At the r2SCAN meta-GGA level, SnGe2SeTe2 in Cm shows an atomic volume of 28.2 A^3/atom.
At the B3LYP level, PbCd3Se3Te in No. 25 (+3% isotropic strain within the (010) plane) shows a calculated band-gap energy of 2.18 eV.
According to DFT (PBEsol), GaGeSb in No. 166 has a density of states within about 0.2 eV of the Fermi energy of 0.116 states/eV per atom, a G_Hill of 30.10 GPa, a Hill Young's modulus E_H of 76.27 GPa, an elastic constant C11 of 94.05 GPa, an elastic constant C12 of 34.78 GPa and an elastic constant C13 of 29.68 GPa.
According to DFT (PBEsol), CaLaNiCu in No. 38 has a lowest zone-center optical phonon frequency (negative if imaginary) of 85.83 cm-1.